Simulation summary

IrAl (Pm$\bar{3}$m), vacancy-assisted Mo migration, substitutional on the Ir site, paired with V_Ir; RPBE on r²SCAN geometries (remark: not checked against measurements; may not be converged with the cell's size; a structure wasn't relaxed in its final electronic state); solute-vacancy binding energy (positive if they attract): -0.32 eV
Hf(N(CH$_{3}$)$_{2}$)2(Cp)* → Hf(N(CH$_{3}$)$_{2}$)(Cp)* + N(CH$_{3}$)$_{2}$* on the Hf/N-terminated HfN(100) surface; harmonic transition-state theory on RPBE//rev-vdW-DF2; log10 of the forward rate constant in s⁻¹ (200 °C): 7.0; log10 of the forward rate constant in s⁻¹ (300 °C): 8.2; log10 of the forward rate constant in s⁻¹ (400 °C): 9.0; log10 of the backward rate constant in s⁻¹ (300 °C, per site at unit coverages): 2.2
(101) surface of α-cristobalite SiO$_{2}$ with 4.9 Q³ silanols/nm², band of the O-H stretch of OH bonded to Hf and Sn (one mode per cell) at the reacting site after the step Sn-O-H* + HfCl4 → Sn-O-HfCl3* + HCl (earlier: SnCl4 binds at O-H and loses Cl as HCl, then H2O replaces the grafted group's Cl with OH, releasing HCl (three times)), in-plane cell area of 1.6 nm²; PBEsol (remark: such values missed their lab check in r2SCAN+rVV10; the product may have lower forms); harmonic wavenumber: 3674 cm-1
2×1-reconstructed Ge(001), otherwise H-terminated, reaction SiH2Cl2(g) → SiH2Cl* + Cl* (dissociative adsorption; SiH2Cl goes to the Ge atom and Cl to the B atom) at the two atoms of one dimer (bare Ge and bare B), A = 2.56 nm² per surface cell; HSE06-D3(BJ)//r²SCAN+rVV10 (remark: not checked against measurements); adsorption energy before reaction (negative if bound): -0.54 eV
reaction Co(tmeda)Cl2* → CoCl2* + tmeda* on Si-terminated CoSi2(111) precovered with 8.1 H per nm², 1.49 nm² cell, tmeda: tetramethylethylenediamine; rev-vdW-DF2 (remark: this method missed its lab check on clean surfaces' barriers; the layer has a lower arrangement that the search missed; the clean surface was searched harder than the layer; the clean surface's value is doubtful); energy of the transition state less that on the clean surface, both relative to the gas: -0.08 eV
CH$_{3}$CH$_{2}$I* → C$_{2}$H$_{5}$* + I* on Rh(111) already carrying 3.0 × 10¹⁴ CH$_{2}$CHCH$_{2}$/cm², in-plane cell area 1.01 nm²; harmonic transition-state theory on r²SCAN+rVV10//rev-vdW-DF2 (remark: the same calculation in rev-vdW-DF2 missed its lab check on clean surfaces' barriers; any barrier to entering the layer is left out; the slab's lower magnetic state isn't used); log10 of the reaction probability per collision from the gas (300 °C, if the layer doesn't block it): 0.0
PtCoO$_{2}$ (R$\bar{3}$m), delafossite structure, in shear on (0001) along [0-110], other stresses relaxed; r2SCAN (remark: run without spin, though a magnetic state lies lower at the highest stress); volume change (at 21% shear strain): -1.0 %; volume change (at 24.5% shear strain): -1.3 %; volume change (at 28% shear strain): -1.5 %; volume change (at 31.5% shear strain): -1.6 %; volume change (at 35% shear strain): -1.6 %; volume change (at 38.5% shear strain): -1.1 %
H⁺ release from aqueous [Ca(NO$_{3}$)(H$_{2}$O)$_{6}$]⁺ with elimination of H$_{2}$O to form dissolved [Ca(NO$_{3}$)(OH)(H$_{2}$O)$_{4}$], ligand, in any protonation state: nitrate; r²SCAN-D4/SMD//B3LYP-D4 with 12 explicit outer waters (remark: the same calculation in ωB97M-V/SMD missed its lab check; the method's mean absolute error on like measurements is 2.6 log units; a species may have a lower form); pKa at 25 °C: 10.7
B_Ru substitutional defect in amorphous Ru$_{50}$Ti$_{50}$, arithmetic mean over sites; RPBE on r²SCAN geometries (remark: the same calculation in r2SCAN missed its lab check; a learned potential made the glass; only 1 site gave a value; sites were chosen for an easy hop of the host's atom); activation energy of the vacancy hop relative to Ru's own (barrier difference less binding): 0.19 eV
gaseous Cr(C10H21O)3O (C10H21O has SMILES CC(C)(C)C(C)([O-])C(C)(C)C), from the crystalline phase in C2/c with Z$_{prim}$ = 4; r²SCAN on an unrelaxed geometry taken from a crystal; energy of the S = 3/2 state relative to the S = 1/2 state: 195 kJ/mol; energy of the S = 5/2 state relative to the S = 1/2 state: 581 kJ/mol
amorphous Si3N4 with 4.3 F and 4.3 NH per nm², etch step (*N)SiF3 + Cl(g) → *N• + SiClF3(g) (Cl• breaking the last Si-N back bond, from the Si side; once the site has reacted with 2 HF), four-coordinate silicon site, initial bond distances 1.57, 1.58 and 1.58 Å to fluorine and 1.67 Å to nitrogen, 1.16 nm² cell; RPBE//r²SCAN+rVV10 (remark: not checked against measurements; its edge-sharing tetrahedra may be unusually reactive; one patch of a glass that a learned potential made; one site of one small amorphous model; the product is barely a minimum; the surface is metastable, as it has a lower form); desorption energy of the gaseous product: -0.11 eV
monoclinic HfO$_{2}$, pair made of the H interstitial and La substituting for Hf ($\mathrm{H_{i}}$–$\mathrm{La_{Hf}}$), charge 0, C1 symmetry, local vibrational mode: the highest of 2, mainly a stretch of O-H; r2SCAN; harmonic wavenumber: 3505 cm-1; harmonic wavenumber (D in place of the defect's H): 2549 cm-1; harmonic wavenumber (¹⁸O in place of ¹⁶O at an O 0.98 Å from the defect's H): 3494 cm-1
the reaction CuI* → Cu* + I* on Al-terminated θ-CuAl2(001) precovered with 6.2 C2H5 per nm², 1.46 nm² cell; optB88-vdW//rev-vdW-DF2 (remark: the same calculation in rev-vdW-DF2 missed its lab check on clean surfaces' barriers; the surface itself rearranges; the layer rearranges into a higher form than its reference, and a lower one may exist; the layer has a lower arrangement that the search missed; the barrier may be too high, as the path starts above the reactants' lowest state; the saddle has no imaginary mode on a rigid slab); activation barrier from the adsorbed reactant: 0.67 eV
a-InGaZnO$_{4}$ at a low density of 5.53 g/cm³, H atom (neighbours In at 1.69 Å (which has 3 O); nearest O at 2.50 and 2.67 Å) at an O vacancy with one H 2.7 Å away (charge -1; as H on metal; the missing O was bonded to 2 In and 1 Zn; the metals nearest to the vacant site are Zn at 1.7 Å, In at 1.7 Å, In at 2.3 Å, Zn at 3.2 Å and In at 3.3 Å); HSE06 on r²SCAN geometries (remark: such values missed their lab check, which had only other elements; a learned potential made the glass; metals trap two of the electrons, and in HSE06 such forms are almost never as stable as charge +1); quadrupole coupling C_Q of ²H: 0.069 MHz; field-gradient asymmetry η: 0.04
hydroxylated wurtzite ZnO(10$\bar{1}$0) with 3.0 on-top OH, 3.0 μ-OH and 3.0 H$_{2}$O per square nanometre, surface Zn atom (bonded to 4 O, and to O of the adsorbate; 1.3 Å below the adsorbate-free surface's top heavy atom) beside reacted hexafluoroacetylacetone (enol) (split into C5HF6O2 (on Zn) and H (on O)), at a coverage of 0.75/nm²; PBEsol ΔSCF on r²SCAN+rVV10 geometries (remark: its lab check passed, but had no case like this; other products may be lower); core-level Zn 2p3/2 binding-energy shift (relative to the substrate's own line): 0.27 eV
fluorinated anatase-phase TiO$_{2}$(001) with 4.7 nm⁻² of terminal F, etch step HF(g) → F (on 1 Ti) + H (on 1 O), with the surface's Ti-F formed (HF splitting its H-F bond, starting over Ti and O), surface area of 1.28 nm² per cell; RPBE//r²SCAN+rVV10 (remark: not checked against measurements); activation barrier (from the adsorbed state): 0.29 eV; transition-state energy (relative to the separated reactants): 0.38 eV; reverse barrier: 0.45 eV; overall barrier (largest rise from any state to a later one): 0.38 eV
NbAl3 (I4/mmm), Ir on Nb's site; r2SCAN; Bader charge of Ir: -3.57 e; magnetic moment of Ir: 0 μB; relaxation volume: -3.9 Å³; shortest Ir-Al distance: 2.47 Å
a-InGaZnO (In:Ga:Zn = 2:1:3), Zn atom (bonded to 4 O; 3.67 Å from the defect) at an O vacancy holding one H (charge +1; as H on metal; the missing O was bonded to 1 In, 1 Ga and 2 Zn; nearest metals Zn at 1.8 Å, Zn at 1.9 Å, In at 2.2 Å, Ga at 2.3 Å and Zn at 3.4 Å); r2SCAN (remark: not checked against measurements; a learned potential made the glass; without the cell's charged background, about 0.2 eV higher per unit of positive charge; with the core hole its sign may differ); initial-state Zn 1s binding-energy shift (relative to its element's mean in the defect-free film): 0.00 eV; initial-state Zn 1s binding-energy shift (relative to the same atom without the defect): 0.09 eV
SiCl3OC(CH3)(CHC(CH3)(O)) adsorbed on Ni/Si-terminated NiSi(010) (axes b < a < c); detailed balance with unit sticking on r²SCAN+rVV10//rev-vdW-DF2 (remark: the same calculation in rev-vdW-DF2 missed its lab check on binding energies; a lower, chelated state may have been missed); log10 of the desorption rate constant in s⁻¹ (200 °C): -10.1; log10 of the desorption rate constant in s⁻¹ (300 °C): -4.9; log10 of the desorption rate constant in s⁻¹ (400 °C): -1.2
reaction Al(Me-amd)Cl2* → Al(Me-amd)Cl* + Cl* on Al-terminated NiAl(100), Me-amd: N,N'-dimethylacetamidinate; rev-vdW-DF2; Al-Cl distance in the transition state (breaking bond): 3.51 Å; magnitude of the transition state's imaginary frequency (rigid slab): 70 cm-1; net Bader charge on the adsorbate in the transition state: -3.12 e; zero-point correction to the forward barrier: -0.03 eV
Ga impurity at the Σ5 (310)[001] symmetric tilt grain boundary in face-centered cubic Al, solute swapped for an Al atom 1.8 Å from the plane of the boundary, one per 1.01 nm² of boundary area; r2SCAN (remark: this method missed its lab check); segregation energy from a substitutional site in bulk Al (negative if bound): -0.17 eV
homogeneous gas reaction SiHCl$_{3}$ + SiHCl → SiHCl$_{2}$SiHCl$_{2}$ (bond insertion); PW6B95-D3(BJ)//ωB97X-D3(BJ); reaction enthalpy at 298 K: -183.6 kJ/mol
dissociation of adsorbed HCHO into adsorbed HCO and H on the Ru(0001) surface precovered with 1.9 MeCp ligands per nm², in-plane cell area 1.59 nm²; rev-vdW-DF2 (remark: this method missed its lab check on clean surfaces' barriers; an adsorbed state may be short-lived); reverse activation barrier from the separately adsorbed products: 0.66 eV
gas-phase reaction MoO2Br2 + Si(OOH)(OSiH3)3 → MoO(OOSi(OSiH3)3)(OH)Br2, second reactant: a molecular model of a hydroperoxide; surface modeled: silica; PBE0-D3(BJ)//ωB97X-D3(BJ) (remark: not checked against measurements; the new group bends back onto the metal, which a surface may not allow); reaction enthalpy at 298 K: -19.0 kJ/mol
wurtzite AlN with Zn on 8.33% of the cation sites and Hf on 8.33% of the cation sites, (0001) film at +2% biaxial strain, one quasi-random Al40Zn4Hf4N48 cell, uniform polarization reversal through the layered hexagonal structure; HSE06 on r²SCAN+rVV10 geometries (remark: not checked against measurements); switching barrier: 231.1 meV per formula unit
amorphous In-Zn oxide (In:Zn = 1:3), O atom (bonded to 4 Zn; 2.98 Å from the defect) at an O vacancy (charge +2; the missing O was bonded to 1 In and 3 Zn; nearest metals Zn at 2.4 Å, In at 2.4 Å, Zn at 2.5 Å, Zn at 2.7 Å and Zn at 2.9 Å); HSE06 on r²SCAN geometries (remark: such values missed their lab check; a learned potential made the glass); quadrupole coupling C_Q of ¹⁷O: -1.84 MHz
the gas-phase protolysis SnClF3 + HF → SnF4 + HCl; transition-state theory with Eckart tunneling on PW6B95-D3(BJ)//ωB97X-D3(BJ) (remark: the same calculation in ωB97M-V missed its lab check on rates); log10 of the rate constant in cm³ molecule⁻¹ s⁻¹ (100 °C, high-pressure limit): -20.6; log10 of the rate constant in cm³ molecule⁻¹ s⁻¹ (200 °C, high-pressure limit): -19.1; log10 of the rate constant in cm³ molecule⁻¹ s⁻¹ (300 °C, high-pressure limit): -18.0; log10 of the rate constant in cm³ molecule⁻¹ s⁻¹ (400 °C, high-pressure limit): -17.2
W (Im$\bar{3}$m), chromium on a tungsten site at a coherent twin boundary (CTB) on (112); RPBE on r²SCAN geometries (remark: not checked against measurements; the guest's magnetic state differs between sites; this method finds another magnetic state); segregation energy (on the site nearest the fault plane, negative if bound): 0.087 eV; segregation energy (on the lowest site near the fault, negative if bound): -0.109 eV
2H-AlN, pair made of Li substituting for Al and C substituting for N ($\mathrm{Li_{Al}}$–$\mathrm{C_{N}}$), charge 0, spin 1/2, about Cs symmetry, nucleus: Al with 4 N at 1.86 to 2.04 Å, 3.21 Å from the atom with the most spin, mean of 2 alike; DD-PBE0 on HSE06 geometries (remark: this charge is never the stable one; the isotropic part lacks core polarization); isotropic ²⁷Al hyperfine coupling a: 29.2 MHz; axial ²⁷Al hyperfine coupling b (A∥ = a + 2b): 3.32 MHz
protolysis reaction InF3(g) + (CH3)2NNH2(g) → In(CH3N(CH3)NH)F2(g) + HF(g); ωB97X-D3(BJ); In-N distance (new bond in the first product): 2.04 Å; In-N Mayer bond order (new bond in the first product): 1.09; Hirshfeld charge on the In in the first product: 0.77 e; H-F distance (new bond in the second product): 0.93 Å; H-F Mayer bond order (new bond in the second product): 0.97
transition state of the gas-phase oxidative addition Ru(Me-amd)2(CO) + CH3CH2I → Ru(Me-amd)2(C2H5)I(CO), singlet path; Me-amd: N,N'-dimethylacetamidinate; ωB97X-D3(BJ); C-I distance (breaking bond): 2.50 Å; C-I Mayer bond order (breaking bond): 0.57; Ru-C distance (forming bond): 2.54 Å; Ru-C Mayer bond order (forming bond): 0.40; Ru-I distance (forming bond): 2.73 Å; Ru-I Mayer bond order (forming bond): 0.69
N on O's site near the interface of amorphous HfO2 on amorphous InGa3Zn2O8, 1.5 Å into the amorphous InGa3Zn2O8 from interface 1, at a site bonded to 2 Ga + 1 Hf; HISS (remark: one site in one model; a metastable level in HSE06; the same calculation in HSE06 missed its lab check); transition level above valence band of amorphous InGa3Zn2O8 (0/-1): 2.73 eV